## isolated slab with 8 metal-atom layers built from bulk P21/c ZrO₂ in the (1̄01) orientation, uncovered surfaces
r2SCAN+rVV10 results
remark: not checked against measurements
surface stress along the cell's 5.23 Å edge (positive if tensile): -3.57 N/m
surface stress perpendicular to the cell's 5.23 Å edge (positive if tensile): 1.62 N/m
magnitude of the shear surface stress along the cell's 5.23 Å edge: 0.02 N/m

## freestanding SnO₂ thin film with (100) surfaces and 10 cation layers derived from the orthorhombic α-PbO₂-type structure (Pbcn), bare slab, Miller indices for a 4.7 × 5.7 × 5.2 Å cell
r2SCAN+rVV10 results
remark: not checked against measurements
surface stress along the cell's 5.23 Å edge (positive if tensile): -2.39 N/m
surface stress perpendicular to the cell's 5.23 Å edge (positive if tensile): -0.91 N/m
magnitude of the shear surface stress along the cell's 5.23 Å edge: 0.00 N/m